Simulation summary

At the TPSS level, Ni at the Nb position (12-fold site) in Nb₂B₃ (space group Cmcm, orthorhombic) (with 25% nickel) shows an electronic DOS in a window of about ±0.4 eV centered on the Fermi energy of 0.374 states/eV per atom.
At the evGW0@r²SCAN level, Ge substituting for Si in AgCuZnSiTe4 (space group I-4) (1 in 4) shows a calculated widest band gap in the vicinity of the Fermi level of 0.501 eV and a calculated HOMO-LUMO gap of 0.501 eV.
At the r2SCAN level, FeVO₄ (space group Imma, orthorhombic) shows a lattice parameter a of 6.000 Å, a b-axis length of 6.121 Å and a c of 6.743 Å.
At the PBEsol level, Ti2Ni2Al (space group P4/mbm) shows a volume per atom of 13.6 A^3/atom.